First-principles data

VGeSb (space group I4mm) by N12 => bulk elastic modulus 129 GPa
MgCdS2 (space group I-42d) by r2SCAN meta-GGA => highest zone-center phonon frequency of the computed cell 349.6 1/cm
NiFe₂Mn₂ (space group I4mm), uniaxially strained by +0.5% along [001] by r2SCAN meta-GGA => net magnetic moment μ 2.8 μ_B/atom
Al₇Ni (space group Fm3̄m), cell parameters taken from TiAl₇ by r2SCAN meta-GGA => largest local magnetic moment (spin contribution) 0.000 μB
Ba2TlNbO6 (space group I4/m) by SevenNet-0 (machine-learned potential) (remark: without LO-TO splitting) => highest Γ-point phonon frequency 702 1/cm
SnZnCuAgTe₄ (space group I4̄) by DFT (PBEsol) => theoretical energy gap 0.0 eV
La₂Sr₃O₅Te (space group P4/mmm) by r²SCANh => onset energy of strong light absorption (abs. coeff. 10/μm) 4.244 eV, reflectance at 589 nm 14.35 %, n at 589 nm 2.219, extinction coefficient at 589 nm 0.026, n at 193 nm 1.983, extinction coefficient at 193 nm 1.566
AsF3 (space group Pna21) by r²SCAN+D3(BJ) => theoretical smallest direct gap 5.883 eV